Computed values

| compound | symmetry | case | theory | cell parameter a [angstrom] | unit-cell edge length b [angstrom] | lattice constant c [angstrom] | mean dopant-site bond length (CN = 4) [angstrom] | relative change in mean atomic volume [%] |
|---|---|---|---|---|---|---|---|---|
| NiZr2LaN4 | Cmcm | Zn_Ni, 1/4 substitution | r2SCAN | 3.308 | 11.09 | 11.18 | 1.969 | 0.852 |